Computed values

Formula, Symmetry, Theory, Remark, ΔH_f [eV per atom], experimental value
perovskite KCuF3, I4/mcm, vdW-DF2, -, -2.4, -
chalcopyrite AgGaSe2, I-42d, r²SCAN0, -, -0.7, "formation enthalpy = -239.4 kJ/mol (298 K, EMF)"
YNiSi3, Cmmm, r²SCAN+D4, -, -0.7, -
Cd2SnO4, Pbam, DFT (PBE), -, -1.3, -
α-BeSO4, -, "MACE-MPA-0 (a learned potential that was trained on PBE), at its own relaxed structure and not DFT's", -, -1.8, formation enthalpy = -1205.2 kJ/mol (298 K)
HfGeO4, I41/a, PBE+D3, -, -2.6, -
B1 LiBr, -, DFT (PBE), -, -1.5, "formation enthalpy = -83.9 kcal/mol (NaCl type, 298 K)"
Tl2O3, Ia-3, PBE0, -, -0.6, "formation enthalpy = -390.6 kJ/mol, or -0.8097 eV/atom (298 K)"
D022 TaAl3, -, r²SCAN0, -, -0.5, formation enthalpy = -26.1 kcal/mol (298 K)
rhodochrosite (MnCO3), R-3c, vdW-DF3-opt2, -, -1.5, formation enthalpy = -894.1 kJ/mol (hexagonal)
half-Heusler YNiSb, -, "r²SCAN+rVV10, corrected for spin-orbit coupling", -, -1.0, -
ICl, P21/c, revTPSS, it relaxed far from the starting structure, -0.2, "formation enthalpy = -8.44 kcal/mol (α, 298 K)"
Na2O2, P-62m, r²SCAN+D3, -, -1.3, formation enthalpy = -505 kJ/mol (298 K)
Ti3SiC2, P63/mmc, BEEF-vdW, -, -0.8, -
1T-SnSe2, -, DFT (PBE), -, -0.3, formation enthalpy = -124.7 kJ/mol (298 K)
orthorhombic Sr2SnSe5, P2_12_12, optB88-vdW, -, -1.3, -